Computed values

We ran DFT-PBEsol on a 6-atom Pt cluster on β-Si3N4(10-10) with 4.5 NH2 and 4.5 NH per nm² (lowest form found, unreacted with the surface) (remark: the same calculation in r2SCAN+rVV10 missed its lab check; an atom lies within the surface; a lower flat form between the capping groups may have been missed; rests on an intact structure that is metastable against reacting with the surface; the flat form isn't level) and found that its binding energy per atom against isolated adatoms (positive if bound) is 1.29 eV.
When one N2 molecule in amorphous phase of Al₃O₃N (guest in the most stable position of one cell, its centre 2.53 Å from the nearest atom of the empty glass, nearest guest–host pair N–O at 2.59 Å) is calculated with r2SCAN on r2SCAN+rVV10 geometries (remark: not checked against measurements; a learned potential made the glass; bonds of the glass change; for the intact gas, which may also react with the glass), the solution energy (from the free gas, negative if bound) is 1.40 eV.
We ran DFT-r2SCAN on Sc at the Si position next to Be at the Si position in 4H-SiC (space group P6₃mc, no. 186) (polytype 4H, defect charge -1, Si position with 4-fold C coordination at 1.88-1.89 Å) (remark: HSE06 may give another structure) and found that its Bader charge of C (one atom 1.4 Å from the defect's centre) is -2.17 e, its Bader charge of C (mean over 2 atoms 2.4 Å from the defect's centre) is -2.76 e, its Bader charge of C (mean over 2 atoms 2.6 Å from the defect's centre) is -2.61 e, its Bader charge of Si (one atom 2.6 Å from the defect's centre) is 2.75 e, its Bader charge of Si (mean over 2 atoms 2.7 Å from the defect's centre) is 2.71 e and its Bader charge of C (one atom 3.2 Å from the defect's centre) is -2.24 e.
When diamond (Fd-3m) with 0.781% of the C atoms replaced by Bi (1.4×10²¹ cm⁻³) (neutral dopants on a regular lattice, r2SCAN cell of the dopant-free crystal, SOC off) is calculated with HSE06 on r2SCAN geometries (remark: not checked against measurements; its carriers are neither clearly free nor bound), the shift of the valence band edge on doping (aligned at the host's cores) is 0.188 eV, the spectral weight kept by the valence band edge is 78 %, the share of the valence band edge on Bi is 7.9 %, the shift of the conduction band edge on doping (aligned at the host's cores) is -0.153 eV, the spectral weight kept by the conduction band edge is 90 % and the share of the conduction band edge on Bi is 9.7 %.
When the gas-phase dissociative ionization e⁻ + Zr(NMe2)2(OH)2 → Zr(NMe2)(OH)2 + NMe2⁺ (rearranged) + 2 e⁻ is calculated with r2SCAN-D4//ωB97X-D3(BJ) (remark: not checked against measurements), the thermochemical threshold energy at 0 K is 9.41 eV.
We ran r2SCAN ΔSCF on r2SCAN+rVV10 geometries on a surface Si atom (bonded to 3 O, and to F of the adsorbate; level with the adsorbate-free surface's top heavy atom) beside adsorbed atomic F on non-crystalline SiO₂ carrying 4.1 OH per nm² of surface (adsorbed at an areal density of 0.69/nm²) (remark: its lab check passed, but had no case like this; one small patch, and a learned potential made the glass; the surface is metastable, as it has a lower form; a bond of the surface opens) and found that its core-level Si 2p3/2 binding energy (from the vacuum level of the adsorbate-free surface, calibrated to one measured line) is 109.56 eV, its core-level Si 2p3/2 binding-energy shift (relative to the substrate's own line) is 0.70 eV, its initial-state part of the Si 2p3/2 shift (relative to the substrate's own line) is 0.18 eV and its final-state (screening) part of the Si 2p3/2 shift (relative to the substrate's own line) is 0.52 eV.
When Ti-Si divacancy in TiSi (space group Pnma) is calculated with RPBE + transition-state theory with r2SCAN vibrations (remark: the same calculation in r2SCAN missed its lab check on diffusion in compounds; the path runs obliquely to this direction), the log10 of the defect's own diffusion coefficient in cm²/s at 300 °C (along c) is -18.0.
We ran DFT-r2SCAN on Ag diffusion by exchange with a vacancy in cubic NbC (space group Fm3̄m, no. 225) (substituting for C, as a complex with a vacant C site) (remark: not checked against measurements) and found that its solute-vacancy binding energy (positive if they attract) is -0.01 eV.
When a C atom (in C6H17HfN2O; bonded to 3 H and N; one of 2 alike) of the adsorbed product of the step O-Hf(NEtMe)3* + H2O → O-Hf(NEtMe)2(OH)* + HNEtMe (earlier: Hf(NEtMe)4 binds at O-H and loses NEtMe as HNEtMe) on surface-hydroxylated m-ZrO₂(1̄11) (4.5 OH_br/nm²) (adsorbed at an areal density of 0.75/nm²) is calculated with r2SCAN ΔSCF on r2SCAN+rVV10 geometries (remark: its lab check passed, but had no case like this; the product may have lower forms), the core-level C 1s binding energy (from the vacuum level of the adsorbate-free surface, calibrated to one measured line) is 290.40 eV.
We ran r2SCAN+rVV10 on the band of the rock of CH3 bonded to Si (mixed with the antisymmetric Si-C stretch of CH3 bonded to Si; the lower in wavenumber of 2 such; 2 modes per cell) at the reacting site after the step O-H* + SiMe3(NMe2) → O-SiMe3* + HNMe2 on hydroxylated hexagonal La₂O₃(0001) surface with 10.0 OH/nm² (supercell cross-section 1.2 nm²) (remark: such values missed their lab check in r2SCAN+rVV10; one of several forms of this termination; the product may have lower forms) and found that its harmonic wavenumber (intensity-weighted mean) is 744 cm-1 and its harmonic wavenumber with D in place of H is 606 cm-1.
When a vacancy on the B sublattice next to S at the N position in cubic BN (space group F4̄3m, no. 216) (charge -1, spin 1/2, about C3v symmetry, nucleus: S with 3 B at 1.84 Å, part of the defect and with the most spin) is calculated with r2SCAN on HSE06 geometries, the quadrupole coupling eQVzz/h of ³³S is -5.90 MHz and the net spin on the atom (in its Voronoi cell) is 0.311 electrons.
We ran DFT-r2SCAN on Si on a lattice site next to Bi on a lattice site in diamond-cubic Ge (space group Fd3̄m, no. 227) (at the measured lattice, charge +1, C3v symmetry, local vibrational mode: the 2nd highest of 2, mainly a stretch of Bi-Si) and found that its isotope shift of the harmonic wavenumber (³⁰Si in place of ²⁸Si at the defect's Si) is -9.8 cm-1.
We ran HSE06 on r2SCAN geometries on a Zn atom (bonded to 5 O; 3.92 Å from the defect) at an O vacancy (charge 0; the missing O was bonded to 1 In and 2 Ga; nearest metals Ga at 1.5 Å, In at 1.9 Å, Ga at 2.4 Å, Ga at 3.3 Å and Ga at 3.7 Å) in amorphous In-Ga-Zn oxide (In:Ga:Zn = 2:3:1) (remark: such values missed their lab check; a learned potential made the glass) and found that its quadrupole coupling C_Q of ⁶⁷Zn is 14.2 MHz.
We ran HSE06 ΔSCF on r2SCAN geometries on an O atom (neighbours Zn at 2.01 Å (which has 3 O), Zn at 2.02 Å (4 O), In at 2.24 Å (5 O), In at 2.28 Å (6 O); 2.65 Å from the defect) at an O vacancy with one H 2.7 Å away (charge -1; as H on metal; the missing O was bonded to 3 In and 1 Zn; the metals nearest to the vacant site are In at 1.5 Å, In at 2.1 Å, Zn at 2.2 Å, In at 2.4 Å and In at 3.7 Å) in amorphous In-Zn oxide (In:Zn = 2:1) (remark: not checked against measurements; a learned potential made the glass; it may ionize in a larger cell; metals trap two of the electrons, and in HSE06 such forms are almost never as stable as charge +1; without the cell's charged background, about 0.2 eV higher per unit of positive charge) and found that its core-level O 1s binding-energy shift (relative to its element's mean in the defect-free film) is -0.21 eV.
When an O atom (bonded to 1 In, 1 Ga and 2 Zn; 3.05 Å from the defect) at interstitial H (charge +1; as a hydroxyl; nearest metals Ga at 2.3 Å, In at 2.5 Å, Ga at 2.8 Å, In at 2.9 Å and Zn at 3.0 Å) in non-crystalline In–Ga–Zn oxide with [In]:[Ga]:[Zn] = 5:1:3 is calculated with HSE06 on r2SCAN geometries (remark: such values missed their lab check; a learned potential made the glass; includes a lasting rearrangement of the glass), the quadrupole coupling C_Q of ¹⁷O is 3.90 MHz.
We ran r2SCAN-D4//ωB97X-D3(BJ) on the entrance-channel complex of the gas-phase Pt(NH₂)F₅ + NH₃ → Pt(NH₂)₂F₄ + HF protolysis (triplet electronic state) (remark: not checked against measurements; strong spin-orbit coupling is left out) and found that its enthalpy at 298 K relative to the separated reactants is -91.6 kJ/mol.
When interstitial Ni in wurtzite GaN (space group P63mc) (neutral) is calculated with DFT-PBEsol, the distance from Ni to N (the 2 nearest N among the neighbors of Ni and of its starting site) is 1.89 Å, the distance from Ni to Ga (the nearest Ga among the neighbors of Ni and of its starting site) is 2.10 Å, the distance from Ni to N (the 3rd nearest N among the neighbors of Ni and of its starting site) is 2.17 Å, the distance from Ni to Ga (the 2nd to 3rd nearest Ga among the neighbors of Ni and of its starting site) is 2.30 Å and the distance from Ni to Ga (the 4th to 5th nearest Ga among the neighbors of Ni and of its starting site) is 2.45 Å.
When Bi at the Sn position in rutile SnO₂ (μ_tot(q = +1) = 0 μB, μ_tot(q = 0) = 1 μB) is calculated with HISS (remark: from an extrapolated curve; such barriers missed their lab check, and real ones can be far lower), the classical capture barrier from the configuration-coordinate curves (electron capture at charge +1) is 0.00 eV, the Marcus capture barrier (electron capture at charge +1) is 0.00 eV and the Marcus capture barrier (hole capture at charge 0) is 0.82 eV.
When F at the O position next to F at the O position in theta-Al₂O₃ (space group C2/m, no. 12) (charge +1, spin 1/2, on the O site with 3 Al at a mean 1.83 Å and the O site with 3 Al at a mean 1.79 Å, about C1 symmetry, nucleus: O with 3 Al at 1.75 to 1.86 Å, 3.39 Å from the atom with the most spin) is calculated with DFT-HSE06 (remark: this charge is never the stable one), the principal ¹⁷O hyperfine value (smallest in size) is -60.9 MHz, the principal ¹⁷O hyperfine value (middle in size) is -61.3 MHz, the principal ¹⁷O hyperfine value (largest in size) is -81.2 MHz and the core-polarization part of the isotropic ¹⁷O hyperfine coupling is 4.09 MHz.
We ran harmonic transition-state theory on optB88-vdW//rev-vdW-DF2 on the reaction MoH2Cp2* → MoHCp2* + H* on Mo(110) (remark: the same calculation in rev-vdW-DF2 missed its lab check on barriers; it probably has a faster way to split) and found that its log10 of the reaction probability per collision from the gas (300 °C) is 0.0.
We ran PBEsol on HSE06 geometries on W at the Hf position in o-HfO₂ (space group Pca2₁, no. 29) (charge +1, spin 1/2, about C1 symmetry, nucleus: Hf with 7 O at 2.03 to 2.26 Å, 3.47 Å from the atom with the most spin) (remark: the electron may be partly the host's own) and found that its net spin on the atom (in its Voronoi cell) is 0.004 electrons.
We ran PBEsol on HSE06 geometries on Pd at the Ti position in rutile TiO₂ (space group P4₂/mnm, no. 136) (charge -2, spin 1, about D2h symmetry, nucleus: O with 3 Ti at 1.95 to 1.96 Å, 4.55 Å from the atom with the most spin, mean of 2 alike) and found that its isotropic ¹⁷O hyperfine coupling a is -1.04 MHz, its axial ¹⁷O hyperfine coupling b (A∥ = a + 2b) is -0.58 MHz, its quadrupole coupling eQVzz/h of ¹⁷O is 0.84 MHz and its net spin on the atom (in its Voronoi cell) is 0.007 electrons.
When gaseous SnMe3(CH2Ph) (name: (benzyl)trimethyltin) is calculated with G0W0@ωB97X-D3(BJ)//ωB97X-D3(BJ) (remark: not checked against measurements), the binding energy of occupied level 8 (counted from the highest, with levels of like energy grouped) is 13.8 eV, the binding energy of occupied level 9 (counted from the highest, with levels of like energy grouped) is 14.1 eV, the binding energy of occupied level 10 (counted from the highest, with levels of like energy grouped) is 14.1 eV, the binding energy of occupied level 11 (counted from the highest, with levels of like energy grouped) is 14.3 eV, the binding energy of occupied level 12 (counted from the highest, with levels of like energy grouped) is 15.1 eV and the binding energy of occupied level 13 (counted from the highest, with levels of like energy grouped) is 15.3 eV.
We ran DD-r2SCAN on an interstitial H atom next to S at the As position in cubic GaAs (most stable geometry for each charge state) and found that its lowest principal value of the elastic dipole (positive if it expands the crystal) (charge 0) is 0.4 eV, its middle principal value of the elastic dipole (positive if it expands the crystal) (charge 0) is 0.4 eV and its highest principal value of the elastic dipole (positive if it expands the crystal) (charge 0) is 3.7 eV.
When the barrier-top configuration for O diffusion into stepped Ir(211) (most weakly bound O adatom at a coverage of 5.5 atoms/nm² (4 per cell), the rest remaining adsorbed, between its most stable surface site and its most stable subsurface site within 2.15 Å of the surface) is calculated with rev-vdW-DF2 (remark: the highest saddle may be that of a move along the surface; the saddle leads to a state with a displaced host atom), the height of O above the clean surface's top atoms is -0.30 Å, the distance from O to the nearest Ir is 2.01 Å, the distance from O to the nearest O is 2.37 Å, the distance from O to the nearest other O of the layer is 2.37 Å and the Bader charge of O is -0.81 e.
When HCl adsorbed on Co/Si-terminated CoSi(100) precovered with 15.4 H per nm² (1.17 nm² cell) is calculated with rev-vdW-DF2, the Cl-H bond length within the adsorbate is 1.32 Å.
We ran HSE06 + transition-state theory with r2SCAN prefactors on interstitial oxygen in amorphous Ga₂O₃ (site average) (remark: a learned potential made the glass; not checked against measurements; it may sooner change its charge at most sites; a lower hop is often missed) and found that its log10 of the lowest-barrier hop's rate per second (charge 0, the O-O bond passes to another pair of O, at 100 °C) is -6.6, its log10 of the lowest-barrier hop's rate per second (charge 0, the O-O bond passes to another pair of O, at 250 °C) is -0.9 and its log10 of the lowest-barrier hop's rate per second (charge 0, the O-O bond passes to another pair of O, at 400 °C) is 2.2.
When the reaction cyclo[CH2CH2CH2CH2CH2CH2CH2CH]* → cyclo[CH2CH2CH2CH2CH2CH2CHCH]* + H* on Pt(111) is calculated with rev-vdW-DF2 (remark: not checked against measurements), the reaction energy (each species adsorbed separately) is -0.43 eV.
When the reaction Si2Cl6(g) → Si2Cl5* + Cl* (dissociative adsorption) at the two atoms of one dimer (bare Si and bare Si) on otherwise Cl-covered Si(001)-2×1 (2.36 nm² cell) is calculated with rev-vdW-DF2//r2SCAN+rVV10 (remark: not checked against measurements), the adsorption energy before reaction (negative if bound) is -0.70 eV and the reaction energy (from the separated reactants to the product) is -2.06 eV.
We ran DD-PBE0 on HSE06 geometries on O on a lattice site next to N on a lattice site in diamond (C) (charge 0, spin 1/2, about Cs symmetry, nucleus: C with 3 C at 1.47 to 1.49 Å, with the most spin) and found that its isotropic ¹³C hyperfine coupling a is 164 MHz, its axial ¹³C hyperfine coupling b (A∥ = a + 2b) is 76.1 MHz and its net spin on the atom (in its Voronoi cell) is 0.639 electrons.
We ran TASK on an N dangling bond (backed by two Si and one Ga) with added F near the interface of Si3N4 on the polar faces of Al0.25Ga0.75N (1.4 Å into the amorphous Si3N4 from interface 1, the metal face, (0001), of Al0.25Ga0.75N against Si3N4) (remark: one site in one model; one charge is only metastable; the glass itself may hold the carrier; a lower structure may be missing; the passivant doesn't stay bonded at the defect; the defect moves or rebonds away from this site; a nearby site is lower; a lower state of another sort isn't counted; the same calculation in HSE06 missed its lab check) and found that its transition level above valence band of Al0.25Ga0.75N (0/-1) is 0.24 eV.
When the second transition state in the aqueous cleavage of the Si-O bond of SiF-O at a corner of the cage Si4O6, whose other corners bear H (a cluster model of SiO2) by water (helped by H3PO4) (3 further explicit waters, etchant at 1 mol/L, associative path; at this point: 2 H transfers) is calculated with ωB97M-V/SMD//B3LYP-D4, the Si-O Wiberg bond order (bond to the leaving group) is 0.60, the intrinsic atomic orbital charge on the central Si is 1.92 e and the intrinsic atomic orbital charge on the leaving O is -1.00 e.